CCSD(T)//ωB97X-D3(BJ) run on reaction Al(CH₃)₃(g) + Si₂H₆(g) → Al(SiH₃)(CH₃)₂(g) + SiH₃CH₃(g) (remark: not checked against measurements) finished: enthalpy of activation at 298 K (singlet pathway, from separated reactants) = 135.1 kJ/mol
r²SCAN-D4//ωB97X-D3(BJ) run on reaction MoO₂Br₂(g) + SiH₄(g) → MoO₂(SiH₃)Br(g) + HBr(g) (remark: not checked against measurements) finished: enthalpy of activation at 298 K (singlet pathway, from separated reactants) = 154.3 kJ/mol
PW6B95-D3(BJ)//ωB97X-D3(BJ) run on reaction MoO₂Br₂(g) + SiH₂Cl₂(g) → MoO₂(SiHCl₂)Br(g) + HBr(g) (remark: not checked against measurements) finished: enthalpy of activation at 298 K (singlet pathway, from separated reactants) = 159.3 kJ/mol
CCSD(T)//PBE0-D3(BJ) run on gas-phase reaction Si(NMe2)4 + HF → SiF(NMe2)3 + HNMe2 (remark: not checked against measurements; the barrier from the reactants' complex may be much higher) finished: one-step activation enthalpy at 298 K relative to the separated reactants = 35.8 kJ/mol
PBE0-D3(BJ) run on gas-phase reaction Hf(MeCp)2Me(OMe) + HF → Hf(MeCp)2F(OMe) + CH4 (remark: not checked against measurements; the barrier from the reactants' complex may be much higher) finished: one-step activation enthalpy at 298 K relative to the separated reactants = 4.4 kJ/mol, entropy of activation at 298 K and 1 bar (elementary step, from separated reactants) = -158 J/(mol K)
PBE0-D3(BJ)//ωB97X-D3(BJ) run on vapor-phase ligand metathesis of WCl₅ with Zn(C₂H₅)₂ giving W(C₂H₅)Cl₄ and Zn(C₂H₅)Cl (remark: not checked against measurements; strong spin-orbit coupling is left out) finished: enthalpy of the doublet transition state relative to the separated reactants at 298 K = -23.4 kJ/mol
ωB97M-V//ωB97X-D3(BJ) run on vapor-phase ligand metathesis of Ir(CH₂CHCH₂)(CO)₃ with Al(CH₃)₃ giving Ir(CH₃)(CO)₃ and Al(CH₂CHCH₂)(CH₃)₂ (remark: not checked against measurements; part of the path wasn't followed, so the barrier may be higher; a lower saddle may exist) finished: enthalpy of activation at 298 K (singlet pathway, from separated reactants) = 64.7 kJ/mol
ωB97M-V//ωB97X-D3(BJ) run on gas-phase reaction SiCl(CH3)3 + Si(OOH)(OSiH3)3 → Si(CH3)3(OOSi(OSiH3)3) + HCl, second reactant: a molecular model of a hydroperoxide; surface modeled: silica (remark: not checked against measurements) finished: enthalpy of activation at 298 K (singlet pathway, from separated reactants) = 98.9 kJ/mol
ωB97M(2)//PBE0-D3(BJ) run on gas-phase reaction Ta(NEt2)5 + NH3 → Ta(NH2)(NEt2)4 + HNEt2 (remark: not checked against measurements; the barrier from the reactants' complex may be much higher) finished: one-step activation enthalpy at 298 K relative to the separated reactants = 31.7 kJ/mol
CCSD(T)//PBE0-D3(BJ) run on gas-phase reaction SeH(OEt) → SeH(OH) + C2H4 (remark: not checked against measurements) finished: one-step enthalpic barrier at 298 K = 246.4 kJ/mol
PBE0-D3(BJ) run on the gas-phase reaction SnH3(NiPr2) → SnH4 + iPrN=CMe2 (remark: not checked against measurements) finished: one-step enthalpic barrier at 298 K = 230.4 kJ/mol, one-step activation entropy at 298 K and 1 bar = -4 J/(mol K)
CCSD(T)//PBE0-D3(BJ) run on gas-phase reaction Hf(OMe)3(OiPr) → Hf(OH)(OMe)3 + propene (remark: not checked against measurements) finished: one-step enthalpic barrier at 298 K = 272.9 kJ/mol